Task: estimate the DFT-HSE06 result for a substitutional Cd impurity at the In site in bixbyite indium sesquioxide in #206 (C2-symmetric In site, charge -1).
Answer: distance from Cd to O (the 2 nearest O) 2.22 Å, stretching force constant between Cd and O (the 2 nearest O) 4.6 eV/Å², distance from Cd to O (the 3rd to 4th nearest O) 2.33 Å, stretching force constant between Cd and O (the 3rd to 4th nearest O) 2.1 eV/Å², distance from Cd to O (the 5th to 6th nearest O) 2.34 Å and stretching force constant between Cd and O (the 5th to 6th nearest O) 2.1 eV/Å²